DFT results

## MgLu2Ge2 (P4/mbm), Ga substituting for Ge, 1 in 12
HSE results
DOS near E_F (about ±0.4 eV): 0.245 states/eV per atom

## ZrIrAs (P31m, no. 157)
r²SCAN results
DOS near E_F (about ±0.4 eV): 0.557 states/eV per atom